With ωB97M-V//r²SCAN+rVV10, we obtain for the reaction [C5H9O2]* + Mo(CO)6 → [C5H9O2]Mo(CO)5* + CO at a full inhibitor layer of pivalic acid (bound by tBuCOOH + OH* → C5H9O2* + H2O; 2.8 per nm²) on amorphous SiO2 with 4.1 OH per nm² (1.45 nm² cell) (remark: not checked against measurements; one patch of a glass that a learned potential made; the slab has a lower form) a transition-state energy referenced to the reactants at infinite separation of 0.81 eV, an activation barrier relative to the adsorbed state of 1.41 eV, a ΔE, separated reactants → adsorbed products of 0.44 eV and a reaction energy including product desorption, relative to the separated reactants of 0.39 eV.